Simulation summary

crystal; system; method; net Bader charge on the adsorbate's original atoms [e]; work function change on adsorption [eV]
GeH4 on the bare molybdenum (110) surface; coverage 0.89 per nm², reacted: split into GeH (on Mo) and 3 × H (on Mo), 3 Ge-H bonds opened; r2SCAN+rVV10; -1.87; -0.03